Compound	Space group	Theory	Result
ZnGa6Al	C2/m	r2SCAN	unscreened plasma energy of the conduction electrons 9.13 eV; lowest bare plasma energy over all polarisations 7.15 eV; energy of the lowest plasmon mode 13.74 eV; negative of the ratio of the real to the imaginary part of the permittivity at 633 nm 1.7; solar absorptance of an opaque sample 14 %; T_lum (film thickness 10 nm) 9 %
Sc2Ru3Al	Cmmm	r2SCAN	unscreened plasma energy of the conduction electrons 5.58 eV; lowest bare plasma energy over all polarisations 5.11 eV; energy of the lowest plasmon mode 14.90 eV; negative of the ratio of the real to the imaginary part of the permittivity at 633 nm 0.03; solar absorptance of an opaque sample 40 %; T_lum (film thickness 10 nm) 43 %
tetragonal ZrCoRuSi₂	I4̄m2	r2SCAN	unscreened plasma energy of the conduction electrons 4.46 eV; lowest bare plasma energy over all polarisations 3.83 eV; energy of the lowest plasmon mode 19.84 eV; negative of the ratio of the real to the imaginary part of the permittivity at 633 nm 0.05; solar absorptance of an opaque sample 45 %; T_lum (film thickness 10 nm) 29 %
HfTiP2	P63mc	r2SCAN	unscreened plasma energy of the conduction electrons 2.93 eV; lowest bare plasma energy over all polarisations 2.19 eV; energy of the lowest plasmon mode 19.70 eV; negative of the ratio of the real to the imaginary part of the permittivity at 633 nm 0.13; solar absorptance of an opaque sample 46 %; T_lum (film thickness 10 nm) 29 %
Ba4Bi3InO12	Im-3m	r2SCAN	unscreened plasma energy of the conduction electrons 2.16 eV; energy of the lowest plasmon mode 1.47 eV; photon-energy span of the clear window above the plasmon 0.91 eV; solar absorptance of an opaque sample 71 %; T_lum (film thickness 10 nm) 90 %; ⟨ε2^inter⟩ (800–2500 nm) 7.5
TiTa2Ir9	P4/mmm	r2SCAN	unscreened plasma energy of the conduction electrons 5.26 eV; lowest bare plasma energy over all polarisations 5.06 eV; energy of the lowest plasmon mode 14.04 eV; solar absorptance of an opaque sample 41 %; T_lum (film thickness 10 nm) 10 %; spectral width of the indefinite-permittivity range 0.00 eV
cubic ScRu₂In	Fm3̄m	r2SCAN	unscreened plasma energy of the conduction electrons 4.99 eV; energy of the lowest plasmon mode 8.62 eV; solar absorptance of an opaque sample 41 %; T_lum (film thickness 10 nm) 39 %; ⟨ε2^inter⟩ (800–2500 nm) 36
monoclinic NiPt₅Zn₆	P2/m	r2SCAN	unscreened plasma energy of the conduction electrons 6.88 eV; lowest bare plasma energy over all polarisations 6.09 eV; energy of the lowest plasmon mode 16.10 eV; negative of the ratio of the real to the imaginary part of the permittivity at 633 nm 0.36; solar absorptance of an opaque sample 35 %; T_lum (film thickness 10 nm) 30 %
rhombohedral CaPd₄In₂Ga	R3̄m	r2SCAN	unscreened plasma energy of the conduction electrons 5.93 eV; lowest bare plasma energy over all polarisations 4.80 eV; energy of the lowest plasmon mode 12.10 eV; negative of the ratio of the real to the imaginary part of the permittivity at 633 nm 0.92; solar absorptance of an opaque sample 31 %; T_lum (film thickness 10 nm) 47 %
Ti4GaAl	P4/mmm	r2SCAN	unscreened plasma energy of the conduction electrons 3.61 eV; lowest bare plasma energy over all polarisations 1.59 eV; energy of the lowest plasmon mode 16.83 eV; negative of the ratio of the real to the imaginary part of the permittivity at 633 nm 0.08; solar absorptance of an opaque sample 43 %; T_lum (film thickness 10 nm) 21 %
C15 GdIr₂	-	r2SCAN	unscreened plasma energy of the conduction electrons 2.78 eV; energy of the lowest plasmon mode 14.55 eV; negative of the ratio of the real to the imaginary part of the permittivity at 633 nm 0.24; solar absorptance of an opaque sample 34 %; T_lum (film thickness 10 nm) 13 %; ⟨ε2^inter⟩ (800–2500 nm) 60
cubic TiPtZnAl	F4̄3m	r2SCAN	unscreened plasma energy of the conduction electrons 4.08 eV; energy of the lowest plasmon mode 15.38 eV; solar absorptance of an opaque sample 50 %; T_lum (film thickness 10 nm) 28 %; ⟨ε2^inter⟩ (800–2500 nm) 14
tetragonal Sr₂ScAg₃Sn₄	P4̄m2	r2SCAN	unscreened plasma energy of the conduction electrons 3.91 eV; lowest bare plasma energy over all polarisations 0.95 eV; energy of the lowest plasmon mode 11.80 eV; negative of the ratio of the real to the imaginary part of the permittivity at 633 nm 0.10; solar absorptance of an opaque sample 45 %; T_lum (film thickness 10 nm) 34 %
hexagonal MgHf₂Cu₆	P6/mmm	r2SCAN	unscreened plasma energy of the conduction electrons 4.80 eV; lowest bare plasma energy over all polarisations 4.13 eV; energy of the lowest plasmon mode 14.03 eV; negative of the ratio of the real to the imaginary part of the permittivity at 633 nm 0.89; solar absorptance of an opaque sample 32 %; T_lum (film thickness 10 nm) 34 %
tetragonal Ti₄Nb₄Rh	I4/mmm	r2SCAN	unscreened plasma energy of the conduction electrons 3.89 eV; lowest bare plasma energy over all polarisations 3.04 eV; energy of the lowest plasmon mode 10.36 eV; negative of the ratio of the real to the imaginary part of the permittivity at 633 nm 0.29; solar absorptance of an opaque sample 34 %; T_lum (film thickness 10 nm) 18 %
orthorhombic Rh₂Zn₅	Pbam	r2SCAN	unscreened plasma energy of the conduction electrons 4.62 eV; lowest bare plasma energy over all polarisations 2.89 eV; energy of the lowest plasmon mode 14.07 eV; solar absorptance of an opaque sample 46 %; T_lum (film thickness 10 nm) 32 %; spectral width of the indefinite-permittivity range 0.14 eV
monoclinic ordered La₃GeSe₁.₅S₀.₅	C2/m	r²SCAN+rVV10	unscreened plasma energy of the conduction electrons 3.37 eV; lowest bare plasma energy over all polarisations 3.26 eV; energy of the lowest plasmon mode 11.75 eV; solar absorptance of an opaque sample 65 %; T_lum (film thickness 10 nm) 54 %; spectral width of the indefinite-permittivity range 0.00 eV
ZrPdIn5	P4/mmm	r2SCAN	unscreened plasma energy of the conduction electrons 4.90 eV; lowest bare plasma energy over all polarisations 3.46 eV; energy of the lowest plasmon mode 12.08 eV; negative of the ratio of the real to the imaginary part of the permittivity at 633 nm 0.02; solar absorptance of an opaque sample 37 %; T_lum (film thickness 10 nm) 17 %
Ir2Zn2Ga	P4/mbm	r2SCAN	unscreened plasma energy of the conduction electrons 4.69 eV; lowest bare plasma energy over all polarisations 2.70 eV; energy of the lowest plasmon mode 14.86 eV; threshold photon energy ħω_ib for interband absorption 0.39 eV; solar absorptance of an opaque sample 47 %; T_lum (film thickness 10 nm) 29 %
monoclinic Hf₂RuAu₆	C2/m	r2SCAN	unscreened plasma energy of the conduction electrons 3.89 eV; lowest bare plasma energy over all polarisations 3.41 eV; energy of the lowest plasmon mode 11.81 eV; solar absorptance of an opaque sample 45 %; T_lum (film thickness 10 nm) 20 %; spectral width of the indefinite-permittivity range 0.00 eV
orthorhombic ScCu₆Al₆	Immm	r2SCAN	unscreened plasma energy of the conduction electrons 5.34 eV; lowest bare plasma energy over all polarisations 4.77 eV; energy of the lowest plasmon mode 16.05 eV; negative of the ratio of the real to the imaginary part of the permittivity at 633 nm 0.15; solar absorptance of an opaque sample 36 %; T_lum (film thickness 10 nm) 22 %
tetragonal V₂MnRu₅	I4/mmm	r2SCAN	unscreened plasma energy of the conduction electrons 5.73 eV; lowest bare plasma energy over all polarisations 5.62 eV; energy of the lowest plasmon mode 9.91 eV; negative of the ratio of the real to the imaginary part of the permittivity at 633 nm 0.22; solar absorptance of an opaque sample 28 %; T_lum (film thickness 10 nm) 10 %
orthorhombic NiRh₄Ga₃	Pmmm	r2SCAN	unscreened plasma energy of the conduction electrons 3.59 eV; lowest bare plasma energy over all polarisations 3.21 eV; energy of the lowest plasmon mode 19.71 eV; solar absorptance of an opaque sample 44 %; T_lum (film thickness 10 nm) 21 %; spectral width of the indefinite-permittivity range 0.00 eV
hexagonal Sc₂RuIn₃	P6₃/mmc	r2SCAN	unscreened plasma energy of the conduction electrons 2.12 eV; energy of the lowest plasmon mode 13.57 eV; solar absorptance of an opaque sample 45 %; T_lum (film thickness 10 nm) 23 %; spectral width of the indefinite-permittivity range 0.00 eV; ⟨ε2^inter⟩ (800–2500 nm) 34
hexagonal Ag₃In₄	P6/mmm	r2SCAN	unscreened plasma energy of the conduction electrons 7.40 eV; lowest bare plasma energy over all polarisations 6.76 eV; energy of the lowest plasmon mode 10.13 eV; negative of the ratio of the real to the imaginary part of the permittivity at 633 nm 2.0; solar absorptance of an opaque sample 15 %; T_lum (film thickness 10 nm) 20 %
monoclinic Y₃Ni₂Si₄	C2/m	r2SCAN	unscreened plasma energy of the conduction electrons 3.15 eV; lowest bare plasma energy over all polarisations 2.38 eV; energy of the lowest plasmon mode 16.16 eV; solar absorptance of an opaque sample 49 %; T_lum (film thickness 10 nm) 30 %; spectral width of the indefinite-permittivity range 0.00 eV
Pd8Cu	I4/mmm	r2SCAN	unscreened plasma energy of the conduction electrons 6.08 eV; lowest bare plasma energy over all polarisations 6.01 eV; energy of the lowest plasmon mode 7.82 eV; negative of the ratio of the real to the imaginary part of the permittivity at 633 nm 0.86; solar absorptance of an opaque sample 25 %; T_lum (film thickness 10 nm) 22 %
orthorhombic Ba₃Zn₄Si₄	Immm	r2SCAN	unscreened plasma energy of the conduction electrons 2.35 eV; lowest bare plasma energy over all polarisations 1.21 eV; energy of the lowest plasmon mode 11.43 eV; solar absorptance of an opaque sample 54 %; T_lum (film thickness 10 nm) 24 %; spectral width of the indefinite-permittivity range 0.00 eV
monoclinic Sc₆As₃TeS₂	C2/m	r2SCAN	unscreened plasma energy of the conduction electrons 3.79 eV; lowest bare plasma energy over all polarisations 3.16 eV; energy of the lowest plasmon mode 17.92 eV; solar absorptance of an opaque sample 58 %; T_lum (film thickness 10 nm) 51 %; spectral width of the indefinite-permittivity range 0.00 eV
Ca2Rh3PdSb4	P-4m2	r2SCAN	unscreened plasma energy of the conduction electrons 4.30 eV; lowest bare plasma energy over all polarisations 3.08 eV; energy of the lowest plasmon mode 15.58 eV; negative of the ratio of the real to the imaginary part of the permittivity at 633 nm 0.51; solar absorptance of an opaque sample 41 %; T_lum (film thickness 10 nm) 47 %
triclinic AuIBr	P1̄	r²SCAN+rVV10	unscreened plasma energy of the conduction electrons 2.87 eV; lowest bare plasma energy over all polarisations 0.28 eV; energy of the lowest plasmon mode 1.49 eV; photon-energy span of the clear window above the plasmon 0.00 eV; solar absorptance of an opaque sample 68 %; T_lum (film thickness 10 nm) 63 %
cubic NiRhAuSn	F4̄3m	r2SCAN	unscreened plasma energy of the conduction electrons 5.77 eV; energy of the lowest plasmon mode 12.85 eV; solar absorptance of an opaque sample 41 %; T_lum (film thickness 10 nm) 32 %; ⟨ε2^inter⟩ (800–2500 nm) 21